Simulation summary

Formula	System	Method	Remark	IE from the bulk valence band edge (two-face mean) [eV]
free-standing (010) slab of monoclinic (P21/c) Hf0.5Zr0.5O2 with 6 cation layers	Hf and Zr occupying alternate planes, +3% equibiaxial strain, adsorbate-free	r2SCAN+rVV10	the same calculation in HSE06 missed its lab check; the k-mesh can miss a band edge	8.16